Simulation summary

[SevenNet-0 (machine-learned potential)] BaCuCrTe3 [P21/m]: ΔHf = -0.75 eV per atom
[rev-vdW-DF2] BaGa₃Al [I4mm, No. 107] (remark: doubtful: it includes the strain energy of another functional's geometry): ΔHf = -0.44 eV per atom
[PET-MAD-S 1.6 (machine-learned potential)] Au₂CuSn₃ [Cmcm, No. 63]: ΔHf = -0.05 eV per atom
[mBEEF] MgCdCu3Ga [P63mc] (remark: doubtful: it includes the strain energy of another functional's geometry): ΔHf = -0.23 eV per atom